DFT results

At the RPBE on r²SCAN geometries level, vacancy-assisted Au migration in hexagonal zirconium [P6$_{3}$/mmc] (on Zr's site, paired with a vacancy of Zr) (remark: not checked against measurements) shows an E$_{m}$ in the (001) plane of 0.77 eV, an E$_{m}$ (3D), upper bound of 0.88 eV, a highest transition-state energy among the impurity hops, referenced to the ground-state impurity–vacancy complex of 0.77 eV and an impurity–vacancy binding energy (positive if attractive) of 0.12 eV.
According to optB86b-vdW on r²SCAN geometries, vacancy-assisted Re migration in cubic nickel monoaluminide [Pm$\bar{3}$m] (on Al's site, paired with a vacancy of Al) (remark: not checked against measurements; an upper bound; activation energies built on it missed their lab check) has a migration barrier in all three dimensions of 2.03 eV and a highest transition-state energy among the impurity hops, referenced to the ground-state impurity–vacancy complex of 1.56 eV.
According to RPBE on r²SCAN geometries, migration of the Pt interstitial in hexagonal molybdenum phosphide [P$\bar{6}$m2] (remark: not checked against measurements) has an E$_{m}$ in the (001) plane of 1.81 eV, a migration barrier in all three dimensions of 1.85 eV and a highest saddle-point energy along the Pt diffusion path relative to bulk Pt of 7.10 eV.
At the RPBE level, diffusion of the interstitial C along the coincidence interface of C54 TiSi2(001) with Ti-terminated TiN(111) (matched at 7:19 surface cells, rotated by 4.2°, TiN strained by -3.1% and -3.6%, with a the shortest axis and c the longest) (remark: the same calculation in r2SCAN missed its lab check; an idealized interface; the host has moments that may be an artifact; not relaxed in its magnetic state; the interface was relaxed in a higher electronic state) shows a migration energy barrier in the [110] direction of 1.56 eV, an E$_{m}$ (in-plane, ⊥ [110]) of 1.56 eV, an excess migration barrier over bulk for the easiest direction of 0.72 eV and a migration barrier in the easiest direction minus the bulk's, plus the segregation energy of -1.61 eV.
At the optB86b-vdW on r²SCAN geometries level, vacancy-assisted Au migration in trigonal ditungsten carbide [P$\bar{3}$1m] (on W's site, paired with a vacancy of W) (remark: not checked against measurements; activation energies built on it missed their lab check) shows a diffusion barrier along [001] of 3.16 eV, an E$_{m}$ (3D), upper bound of 3.30 eV and a highest transition-state energy among the impurity hops, referenced to the ground-state impurity–vacancy complex of 2.42 eV.
According to optB86b-vdW on r²SCAN geometries, vacancy-assisted Au migration in orthorhombic titanium monosilicide [Pnma] (on Si's site, paired with a vacancy of Si, axes b < c < a) (remark: not checked against measurements; activation energies built on it missed their lab check) has a diffusion barrier along [100] of 2.92 eV, an E$_{m}$ (3D), upper bound of 3.06 eV and a highest transition-state energy among the impurity hops, referenced to the ground-state impurity–vacancy complex of 2.47 eV.
At the r²SCAN level, migration of the C interstitial in gold (path: the lowest for long-range travel) shows a migration barrier E$_{m}$ of 0.54 eV.
According to r²SCAN, vacancy-assisted Zn migration in hexagonal niobium nitride [P$\bar{6}$m2] (on Nb's site, paired with a vacancy of Nb) (remark: not checked against measurements; activation energies built on it missed their lab check) has an E$_{m}$ in the (001) plane of 2.39 eV, an E$_{m}$ (3D), upper bound of 3.75 eV and a highest transition-state energy among the impurity hops, referenced to the ground-state impurity–vacancy complex of 0.84 eV.
At the RPBE on r²SCAN geometries level, vacancy-assisted Ni migration in cubic AlIr [Pm$\bar{3}$m] (on Al's site, paired with a vacancy of Al) (remark: not checked against measurements; activation energies built on it missed their lab check) shows a migration barrier in all three dimensions of 2.56 eV and a highest transition-state energy among the impurity hops, referenced to the ground-state impurity–vacancy complex of 2.56 eV.
According to optB86b-vdW on r²SCAN geometries, Au migration by the vacancy mechanism in RuAl [Pm-3m] (starting from Au on Al's site and a vacancy of Al, whose lowest pair has Au moved to Ru's site) (remark: not checked against measurements; a structure wasn't relaxed in its final electronic state; the lowest pair isn't fully relaxed; a lower, disordered structure isn't counted; an upper bound; activation energies built on it missed their lab check) has a migration barrier in all three dimensions of 3.33 eV and a highest transition-state energy among the impurity hops, referenced to the ground-state impurity–vacancy complex of 1.12 eV.
At the RPBE level, diffusion of the pair of substitutional S and a vacancy on Ni sites along the (011) twin boundary in MnP-type NiSi (remark: not checked against measurements) shows a migration energy barrier in the [01$\bar{1}$] direction of 2.18 eV.
According to RPBE on r²SCAN geometries, vacancy-assisted Ir migration in trigonal Al$_{3}$Ni$_{2}$ [P$\bar{3}$m1] (on Ni's site, paired with a vacancy of Ni) (remark: not checked against measurements; activation energies built on it missed their lab check) has an E$_{m}$ in the (001) plane of 2.94 eV, an E$_{m}$ (3D), upper bound of 2.97 eV and a highest transition-state energy among the impurity hops, referenced to the ground-state impurity–vacancy complex of 2.97 eV.